Computed values

Ti2TaC (P63/mmc); DFT-PBEsol; density: 8.604 g cm⁻³; nearest-neighbor distance averaged over all atoms: 2.309 Å; lattice parameter along the a axis: 2.969 Å; cell parameter along the c axis: 14.60 Å; average of the 12 shortest interatomic distances from the Ta site: 2.982 Å